[MoO3(C7H4O3)(H2O)]²⁻(aq), octahedral, singlet, ligand bound by 1 carboxyl O and 1 phenolic O; ligand, in any protonation state: salicylate | ωB97M-V/SMD//B3LYP-D4 with 12 explicit outer waters | total outer-water charge (IAO): -0.38 e
SiF2N(CH3)2* → SiFN(CH3)2* + F* on the Si-terminated Mo5Si3(110) surface | r2SCAN+rVV10//rev-vdW-DF2 (remark: the same calculation in rev-vdW-DF2 missed its lab check) | E_TS − E_IS, with the adsorbed reactant as initial state: 0.94 eV
α-cristobalite SiO2(101) with 4.9 single silanols per nm², after adding 2.5 HCl per nm², one impact of a neutral 50 eV Ar atom, incident along the normal, aimed at a point 0.1 Å from the highest Si atom, on a line that passes 1.16 Å from H 0.5 Å above the top and 0.81 Å from O 0.1 Å below the top, slab at 0 K, depths below the host's highest atom, negative above it | r2SCAN molecular dynamics (remark: one trajectory, not a mean) | slab kinetic energy at 295.2 fs: 8.60 eV
(111) face of bare rhodium, ordered monolayer of the phosphonic acid C10H6F17O3P (R-PO(OH)2 → RPO3* + H2, R = 1H,1H,2H,2H-perfluorodecyl), 2.3 molecules/nm², 1 per cell | BEEF-vdW on rev-vdW-DF2 geometries (remark: this kind of calculation missed its lab check; such changes were mostly too negative) | work function shift ΔΦ on coating: 0.63 eV
initially bare Al(110), then modified (added F: 13.3 per nm²), recoil ejection of AlF from the surface, kick along the outward normal to the group AlF as a whole with ligands that it shared with its neighbours, which has 1 Al-Al, 5 Al-F and 1 F-Al bonds to the surface and whose Al lies 2.37 Å below the highest atom, 0.90 nm² cell at 0 K, one trajectory after a recoil of 12.36 eV | r2SCAN molecular dynamics | sphere-integrated magnetic moment on the AlF fragment after 103 fs: 0.00 Bohr magnetons | sphere-integrated magnetic moment on the AlF fragment after 129.15 fs: 0.00 Bohr magnetons
gaseous Ru(C10H16)(cod) (C10H16 has SMILES C=C[CH-]CCC(C)=C([CH2-])C), from the crystal with space group Pbca, 8 formula units per primitive cell | rev-vdW-DF2 | molecular dipole moment: 1.12 D | mean Ru-C bond length: 2.234 Å
amorphous gallium zinc oxide with an atomic Ga:Zn ratio of 5:1, Ga atom (bonded to 4 O at 1.82 to 1.89 Å), pristine structure from quench run 4 | r2SCAN with semicore states (remark: such values missed their lab check; a learned potential made the glass) | ⁷¹Ga NMR quadrupolar coupling parameter C_Q: -15.6 MHz
gaseous SiCl(OH)3, name: chlorotrihydroxysilane | binary-encounter-Bethe (BEB) theory on G0W0 levels//ωB97X-D3(BJ) (remark: not checked against measurements) | rate coefficient for ionization by electron impact (Maxwell–Boltzmann distribution, k_BT_e = 2 eV): 1.1e-16 m³/s | rate coefficient for ionization by electron impact (Maxwell–Boltzmann distribution, k_BT_e = 3 eV): 1.3e-15 m³/s | rate coefficient for ionization by electron impact (Maxwell–Boltzmann distribution, k_BT_e = 5 eV): 1.1e-14 m³/s | rate coefficient for ionization by electron impact (Maxwell–Boltzmann distribution, k_BT_e = 10 eV): 6.7e-14 m³/s
a-In–Ga–Zn–O with cation ratio In:Ga:Zn = 1:2:1, Zn atom (bonded to 4 O; 3.03 Å from the defect) at interstitial H (charge +1; as a hydroxyl; nearest metals Ga at 2.5 Å, In at 2.7 Å, In at 3.0 Å, Zn at 3.0 Å and Ga at 3.1 Å) | r2SCAN (remark: not checked against measurements; a learned potential made the glass; without the cell's charged background, about 0.2 eV higher per unit of positive charge; with the core hole its sign may differ) | initial-state Zn 1s core-level binding energy shift relative to the Zn average in the defect-free film: -0.03 eV | Zn 1s binding energy shift in the initial-state approximation, relative to the same atom without the defect: 0.06 eV
bare AlN(10-10), ordered monolayer of the phosphonic acid C4H11O3P (R-PO(OH)2 → RPO3H* + H*, R = butyl, H* on a surface anion) | r2SCAN+rVV10 on rev-vdW-DF2 geometries (remark: not checked against measurements; a small difference, which magnifies errors; at one density or more, protons moved, so the layer isn't quite the equation's product; at one density or more, the molecules pull a cation off the surface, and may etch it) | ΔE per added molecule (3.24 → 4.32 molecules/nm², ΔE < 0 favorable): -3.5 eV
gas-phase formation of GeCl3SiCl3 and SiCl4 from GeCl4 and Si2Cl6 by silylation | ωB97X-D3(BJ) | singlet TS entropy relative to isolated reactants (T = 298 K, p = 1 bar): -177.4 J/(mol K) | zero-point energy correction to the activation enthalpy from separated reactants (singlet pathway): 1.0 kJ mol⁻¹
Ge-substituted AlSb (F-43m, 1.56% Ge occupancy on the Al site, 2.7×10²⁰ cm⁻³), ordered neutral dopants, r2SCAN+rVV10 lattice parameters of the pristine host, spin-orbit coupling neglected | LAK on r2SCAN geometries (remark: not checked against measurements) | undoped-host L-valley offset E_L − E_c: 0.216 eV | doping-induced change in the conduction valley offset E_L − E_c: -0.004 eV | undoped-host Γ-valley offset E_Γ − E_c: 0.706 eV | dopant-induced change in the offset of the zone-center conduction valley from the band edge: -0.019 eV
In2O3 in the amorphous state, In atom (bonded to 6 O; 3.77 Å from the defect) at interstitial H (charge +1; as a hydroxyl; nearest metals In at 2.5 Å, In at 2.6 Å, In at 2.7 Å, In at 2.8 Å and In at 3.0 Å) | r2SCAN (remark: not checked against measurements; a learned potential made the glass; without the cell's charged background, about 0.2 eV higher per unit of positive charge; with the core hole its sign may differ) | initial-state In 1s core-level binding energy shift relative to the In average in the defect-free film: -0.18 eV | In 1s binding energy shift in the initial-state approximation, relative to the same atom without the defect: 0.01 eV
rutile SnO2, Sc atom occupying a Sn lattice site, charge +1, spin 1, about C2v symmetry, nucleus: Sc with 6 O at 2.01 to 2.27 Å, part of the defect, 2.27 Å from the atom with the most spin | DD-PBE0 on HSE06 geometries | Voronoi spin population of the atom: -0.018 electrons
layered hexagonal (held flat) AlN with Y on 25% of the cation sites, with the dopants filling adjacent basal planes in turn, stress-free, Al36Y12N48 cell | r2SCAN (remark: not checked against measurements) | lattice parameter a: 3.593 Å | cell length c: 4.273 Å
Si2N2O, Si PKA, sinoite structure, c < b < a, PKA bonded to 3 N and 1 O, 200-atom cell, 0 K, recoil along [-1 -0.34 0.94], 36° from the nearest bond direction, impact parameter 0.9 Å to the N atom 3.8 Å ahead, single trajectory at E_PKA = 32.6 eV | r2SCAN molecular dynamics | number of nitrogen vacancies remaining: 0.00 | number of oxygen vacancies remaining: 0.00 | number of silicon vacancies remaining: 1 | total number of atoms left in interstitial, off-lattice or antisite positions: 1 | number of same-species replacements: 0.00 | final PKA displacement: 4.9 Å
gas-phase insertion NbH3Cp2 + SiF2 → NbH2(SiHF2)Cp2 | r2SCAN-D4//ωB97X-D3(BJ) (remark: the same calculation in ωB97M-V missed its lab check on transition metals' reaction enthalpies) | molar reaction enthalpy Δ_rH at T = 298 K: -219.8 kJ mol⁻¹
ordinary Ge-Ge bond with 2 additional hydrogen atoms close to the interface between GeO2 and germanium(001), model 2, at a depth of 0.0 Å in the Ge from interface 1 | TASK (remark: one site in one model; shallow levels aren't counted; the defect moves or rebonds away from this site) | q for all E_F within the Ge band gap: 0.00 e
α-Al2O3, Si atom occupying an Al lattice site, defect charge of -1 | PBEsol (partly with r2SCAN force constants) + T-matrix (remark: not checked against measurements; the defect's scattering is probably a little low; a charged defect's resonance can depend on the cell's size; rough, as a distortion around the defect is nearly unstable) | lowest phonon resonance frequency (sharp or broad resonance) in the scattering phase shifts: 2.3 THz
reaction N2H4* + F* → NH2NH* + HF* on the Pt(111) surface | r2SCAN+rVV10//rev-vdW-DF2 (remark: not checked against measurements) | Δ_rE for separately adsorbed species: -0.56 eV
the second intermediate in the aqueous cleavage of the Si-H bond of Si(SiH3)2(OH)-H (a cluster model of silicon) by OH⁻, 3 further explicit waters, etchant at 1 mol/L, associative path; at this point: with the bond broken and a new group on the center | ωB97M-V/SMD//B3LYP-D4 | partial charge on the central Si from IAO population analysis: 1.07 e | IAO charge q(H) of the leaving atom: -0.54 e
a bilayer of BiTeI (Te-Bi-I from the bottom) sliding from AbC AbC to AbC BcA stacking, sites lettered from the bottom, anions in capitals | rev-vdW-DF2 (remark: not checked against measurements; sensitive to the choice of valence shells) | interlayer binding energy in AbC AbC stacking: 15.37 meV/Å² | sliding barrier out of AbC AbC stacking: 27.09 meV per unit cell | sliding energy barrier per unit area, starting from AbC AbC stacking: 1.650 meV/Å² | E_b for sliding from AbC BcA stacking: 15.97 meV per unit cell | maximum lateral shear stress between the layers, starting from AbC AbC stacking: 320 MPa
amorphous In-Ga-Zn oxide (In:Ga:Zn = 3:1:1), O atom (bonded to 2 In and 1 Zn; 3.42 Å from the defect) at interstitial H (charge -1; as a hydroxyl; nearest metals Zn at 2.6 Å, In at 2.9 Å, In at 2.9 Å, Ga at 3.0 Å and In at 3.1 Å) | r2SCAN (remark: such values missed their lab check; a learned potential made the glass; it may ionize in a larger cell; metals trap two of the electrons, and in HSE06 such forms are almost never as stable as charge +1) | ¹⁷O quadrupolar coupling constant C_Q: 5.63 MHz | electric field gradient asymmetry parameter: 0.34
Si2Cl6* → SiCl2SiCl3* + Cl* on the Si-terminated CoSi2(111) surface with 3.6 CO/nm² preadsorbed, 1.12 nm² surface supercell | harmonic transition-state theory on optB88-vdW//rev-vdW-DF2 (remark: the same calculation in rev-vdW-DF2 missed its lab check on clean surfaces' barriers; may be too fast, as any rise to the separated fragments isn't counted) | log10(k_f/s⁻¹) at 200 °C: -0.9 | log10(k_f/s⁻¹) at 300 °C: 1.5 | log10(k_f/s⁻¹) at 400 °C: 3.2 | decadic logarithm of the reactive sticking coefficient at 300 °C in the absence of blocking by the layer: -8.6
HfZrO4 (space group P-1), interstitial C, an ordered alloy | DD-RSH-CAM (remark: a lower state may be missing; a further charge may be stable; this method missed its lab check) | lowest stable net charge: -2 e
bare Mo(110), band of the skeletal bend at CH bonded to two C and two Mo (mixed with the skeletal bend at C bonded to two C, Mo and N; the higher in wavenumber of 2 such; one mode per cell) at the reacting site after the step aniline → NHPh* + H* (aniline dissociates at a bond to H), 1.1 nm² cell | r2SCAN+rVV10 (remark: the product may have lower forms) | fraction of the band's vibrational character from the assigned motion: 27 %
amorphous In-Ga-Zn oxide (In:Ga:Zn = 1:3:2), Ga atom (bonded to 5 O; 3.38 Å from the defect) at an O vacancy holding one H (charge -1; as H on metal; the missing O was bonded to 2 In, 1 Ga and 1 Zn; nearest metals Ga at 2.1 Å, In at 2.2 Å, Zn at 2.2 Å, In at 2.4 Å and Zn at 3.2 Å) | r2SCAN (remark: not checked against measurements; a learned potential made the glass; it may ionize in a larger cell; metals trap two of the electrons, and in HSE06 such forms are almost never as stable as charge +1; without the cell's charged background, about 0.2 eV higher per unit of positive charge; with the core hole its sign may differ) | initial-state Ga 1s core-level binding energy shift relative to the Ga average in the defect-free film: -0.21 eV | Ga 1s binding energy shift in the initial-state approximation, relative to the same atom without the defect: -0.14 eV
perovskite (SrTiO3)_8 containing 1 Sr-site Na and 1 Ti-site Ta, Cm structure, one quasi-random supercell, no external stress, pseudo-cubic axes a, b, c from shortest to longest | PBEsol on r2SCAN+rVV10 geometries (remark: not checked against measurements) | average Born effective charge of Sr along the a axis: 2.53 e | average Born effective charge of Sr along the b axis: 2.54 e | mean Born effective charge Z*_cc of Sr: 2.54 e | average Born effective charge of Na along the a axis: 1.14 e | average Born effective charge of Na along the b axis: 1.18 e | mean Born effective charge Z*_cc of Na: 1.18 e
amorphous InGaZnO4 with 6.9 OH per nm², band of the antisymmetric N-C stretch of CH2 bonded to C and N (mixed with the rock of CH3 bonded to C; one mode per cell) at the reacting site before the step O-SiH2(NEt2)* + H2O → O-SiH2(OH)* + HNEt2 (earlier: SiH2(NEt2)2 binds at O-H and loses NEt2 as HNEt2), 1.2 nm² cell | rev-vdW-DF2 (remark: not checked against measurements; one small patch, and a learned potential made the glass) | surface-normal component of the infrared intensity per cell: 6.0 km/mol
solid Os(C18H30)(cod) (C18H30 has SMILES CCc1c(CC)c(CC)c(CC)c(CC)c1CC), molecular crystal, space group P-1, 2 formula units per primitive cell, hypothetical packing copied from the Ru analogue | PBE0-D4//rev-vdW-DF2 (remark: the same calculation in rev-vdW-DF2 missed its lab check on differences between like compounds) | static sublimation energy without vibrational contributions: 122.7 kJ mol⁻¹ | approximate solid-to-gas enthalpy change at 298 K (static energy change − 2RT): 117.8 kJ mol⁻¹ | D4 contribution to ΔE_sub (static): 147.7 kJ mol⁻¹
β-Si3N4(0001) with 6.0 NH2/nm² and 6.0 NH/nm², band of the antisymmetric N-C stretch of CH3 bonded to N (2 modes per cell) at the reacting site after the step N-H* + Hf(NMe2)4 → N-Hf(NMe2)3* + HNMe2, 1.5 nm² supercell | PBEsol (remark: such values missed their lab check in r2SCAN+rVV10; the product may have lower forms) | intensity-weighted average harmonic wavenumber: 1171 cm^-1
the reaction CH3OH* → CH3* + OH* on Ir(111) precovered with 3.1 acac per nm², 1.61 nm² cell, acac: acetylacetonate | optB88-vdW//rev-vdW-DF2 (remark: the same calculation in rev-vdW-DF2 missed its lab check on clean surfaces' barriers; the layer has a lower arrangement that the search missed; the search may have missed a lower arrangement of the layer; only an estimate, as no saddle converged) | E_TS − E_IS, with the adsorbed reactant as initial state: 1.69 eV | apparent activation energy relative to the gas-phase reactant: 1.18 eV